Q: What does r²SCAN give for the (010) surface of MgCdZnSe3 in Imm2 (6.2 Å film)?
A: The E_vac − E_VBM is 5.89 eV.